Ba substituting for Y in A-type Y2O3 (P-3m1) (1 in 18) was studied in hybrid DFT (HSE06) (remark: doubtful: it includes the strain energy of another functional's geometry), where its substitution energy equals 6.34 eV.
Ge on the Ga site in monoclinic AgCd2GaSe4 (Pm, #6) (1 in every 4 substituted) was studied in DFT (r2SCAN), where its substitution energy equals 1.18 eV.
Within hybrid DFT (HSE06), Cu on the As site (8-fold site) in monoclinic As2Nb (C2/m, #12) (1 in every 24 substituted) is found to have a substitution energy of 2.81 eV.
Fe on the Co site in monoclinic Co4Ge4Zr3 (C2/m, #12) (1 in every 12 substituted) was studied in DFT (PBEsol) (remark: doubtful: it relaxed to a cell whose proportions differ from the given one's by over 8%), where its substitution energy equals 0.40 eV.
Within r2SCAN-L, Ni on the Si site in hexagonal Hf5Si3 (P63/mcm, #193) (1 in every 12 substituted) (remark: doubtful: it includes the strain energy of another functional's geometry) is found to have a substitution energy of 1.29 eV.
Sb substituting for N (next to 1 P) in Zn2PN3 (Cmc21) (1 in 18) was studied in vdW-DF-C09 (remark: doubtful: it includes the strain energy of another functional's geometry), where its substitution energy equals 6.46 eV.
Within SevenNet-0 (machine-learned potential), Al on the Si site in orthorhombic RuSiTi (Pnma, #62) (1 in every 8 substituted) (remark: doubtful: it relaxed to a cell whose proportions differ from the given one's by over 8%) is found to have a substitution energy of 0.86 eV.
Within DFT (PBEsol), Ag on the Ge site in monoclinic Ge2N2O (Cm, #8) (1 in every 12 substituted) (remark: doubtful: it relaxed to a cell whose proportions differ from the given one's by over 8%) is found to have a substitution energy of 7.07 eV.